AlN (aluminum nitride), Ga(Al)–Zn(Al) pair, charge 0, spin 1/2, about Cs symmetry, nucleus: N with 3 Al at 1.90 Å and 1 Zn at 2.21 Å, with the most spin by PBEsol on HSE06 geometries → ¹⁴N Fermi contact hyperfine constant 11.0 MHz, axial part b of the ¹⁴N hyperfine interaction (A∥ = a_iso + 2b) 19.2 MHz, ¹⁴N quadrupole coupling constant e²qQ/h 3.66 MHz, ∫(ρ↑ − ρ↓) dV over the atom's Voronoi cell 0.404 electrons
BN (boron nitride) (space group F-43m), S(N)–H(i) pair, charge +1, spin 1/2, about Cs symmetry, nucleus: N with 4 B at 1.52 to 1.58 Å, 3.92 Å from the atom with the most spin by HSE06 hybrid DFT (remark: this charge is never the stable one) → ¹⁴N Fermi contact hyperfine constant 8.27 MHz, axial part b of the ¹⁴N hyperfine interaction (A∥ = a_iso + 2b) 0.68 MHz, ¹⁴N quadrupole coupling constant e²qQ/h -0.54 MHz, η 0.89, ∫(ρ↑ − ρ↓) dV over the atom's Voronoi cell 0.013 electrons, s-projected spin magnetization within the atom's PAW sphere 0.003 electrons
beta-silicon nitride, Hg(Si), charge 0, spin 1, about Cs symmetry, nucleus: N with 3 Si at 1.72 to 1.73 Å, 4.79 Å from the atom with the most spin, mean of 2 alike by DD-PBE0 on HSE06 geometries → ¹⁴N Fermi contact hyperfine constant 2.37 MHz, axial part b of the ¹⁴N hyperfine interaction (A∥ = a_iso + 2b) 1.69 MHz, ¹⁴N quadrupole coupling constant e²qQ/h -2.09 MHz, ∫(ρ↑ − ρ↓) dV over the atom's Voronoi cell 0.059 electrons
GaN (gallium nitride), In(Ga)–Vac(Ga) pair, charge -2, spin 1/2, about Cs symmetry, nucleus: N with 4 Ga at 1.94 to 1.97 Å, 2.96 Å from the atom with the most spin, mean of 2 alike by PBEsol on HSE06 geometries → ¹⁴N Fermi contact hyperfine constant 3.60 MHz, axial part b of the ¹⁴N hyperfine interaction (A∥ = a_iso + 2b) 2.05 MHz, ¹⁴N quadrupole coupling constant e²qQ/h 0.18 MHz, ∫(ρ↑ − ρ↓) dV over the atom's Voronoi cell 0.038 electrons
Si2N2O (disilicon dinitride oxide) (space group Cmc2_1), N(O)–O(N) pair, charge +1, spin 1/2, about C1 symmetry, nucleus: N with 3 Si at 1.71 to 1.73 Å, 2.76 Å from the atom with the most spin by DD-PBE0 on HSE06 geometries → ¹⁴N Fermi contact hyperfine constant 1.67 MHz, axial part b of the ¹⁴N hyperfine interaction (A∥ = a_iso + 2b) 1.78 MHz, ¹⁴N quadrupole coupling constant e²qQ/h -2.05 MHz, ∫(ρ↑ − ρ↓) dV over the atom's Voronoi cell 0.028 electrons